First-principles data

We ran r²SCAN on Cu3LaCa [#63] and found that its modulus of rigidity (G) is 16.2 GPa, its Young's modulus is 44.1 GPa, its ν is 0.36, its mass per unit volume is 5.61 g/cm³, its inverse volume compressibility is 51.3 GPa and its universal anisotropy factor A_U is 0.19.

We ran r²SCAN on LaYZn2In2 [P-3m1] and found that its stiffness coefficient c11 is 143 GPa, its stiffness coefficient c12 is 37.8 GPa, its stiffness coefficient c13 is 38.6 GPa, its stiffness coefficient c33 is 84.7 GPa, its stiffness coefficient c44 is 49.2 GPa and its stiffness coefficient c14 is 6.6 GPa.

When silicon ditelluride [#14] is calculated with r2SCAN+SOC, the r2SCAN+SOC band gap is 0.89 eV.

When W2Nb4Ge3C3 [#15] is calculated with r²SCAN, the Drude plasma energy ħΩ_p is 3.57 eV, the root-mean-square Fermi velocity is 3.81 ×10⁵ m/s, the electrical resistivity times electron MFP is 15.8 ×10⁻¹⁶ Ω m², the smallest principal plasma frequency is 3.28 eV, the Drude plasma energy (maximum over directions) is 3.77 eV and the figure of merit ρλ along the optimal transport axis is 14.3 ×10⁻¹⁶ Ω m².

We ran r²SCAN on Sn2In3RuSc3 [#189] and found that its In 5p PDOS per atom integrated over occupied states is 2.2, its indium 5p band centre (filled states only, Fermi level at zero) is -3.37 eV, its Sn 5s PDOS per atom integrated over occupied states is 1.3, its tin 5s band centre (filled states only, Fermi level at zero) is -7.98 eV, its Sn 5p PDOS per atom integrated over occupied states is 3.2 and its tin 5p band centre (filled states only, Fermi level at zero) is -2.84 eV.

We ran r2SCAN+rVV10 on ordered SrTe0.25Se0.75 [#13] and found that its calculated electronic band gap is 2.35 eV.

When Rb2Cu2Si8O19 [P21/m] is calculated with r²SCAN, the band gap pressure coefficient is 4.1 meV/GPa, the calculated V(dE_g/dV) is -0.14 eV, the calculated logarithmic volume derivative of the minimum direct bandgap is -0.18 eV, the log-log slope of magnetic moment versus volume is -0.01 and the inverse volume compressibility is 32.9 GPa.

We ran r²SCAN on Zr2Ru5AlSi2 [P4/mbm] and found that its Drude plasma energy ħΩ_p is 2.44 eV, its root-mean-square Fermi velocity is 3.28 ×10⁵ m/s, its electrical resistivity times electron MFP is 31.3 ×10⁻¹⁶ Ω m², its smallest principal plasma frequency is 1.48 eV, its Drude plasma energy (maximum over directions) is 3.67 eV and its figure of merit ρλ along the optimal transport axis is 16.0 ×10⁻¹⁶ Ω m².